Task: estimate the LDA on r²SCAN+rVV10 geometries result for a shorted capacitor of wurtzite AlN (0001) between VO2-ended SrVO3(001) electrodes (8 cation planes thick, cubic perovskite SrVO3 strained to fit the film, abrupt single-domain model) (remark: the same calculation in HSE06 missed its lab check; an electrode reconstructed; sensitive to spin).
Answer: electron barrier (interface that the polarization points away from) 3.08 eV, electron barrier (interface that the polarization points toward) 1.55 eV, hole barrier (interface that the polarization points away from) 1.19 eV and hole barrier (interface that the polarization points toward) 2.72 eV

Task: estimate the HSE06 result for amorphous gallium zinc oxide (1:1 Ga:Zn) with one O replaced by N (oxygen position formerly bound to gallium (1.89 Å) and zinc (1.94, 1.97, 2.05 Å), electron chemical potential at the CBM, atomic references ½N2 and ½O2) (remark: a learned potential made the glass; not checked against measurements, and a related check on crystals missed; one site in one model).
Answer: formation energy (charge +1) 6.17 eV and formation energy (charge -1) 3.12 eV